Simulation summary

trigonal RhCoAsO₆ (P3̄1c) by r2SCAN+U → compression modulus 160 GPa
trigonal AgPt₂Te₃ (silver platinum telluride) (P3̄m1) by r2SCAN meta-GGA → elastic tensor component C11 106 GPa, elastic tensor component C12 39.1 GPa, elastic tensor component C13 37.1 GPa, elastic tensor component C33 55.3 GPa, elastic tensor component C44 14.7 GPa, elastic tensor component C14 8.9 GPa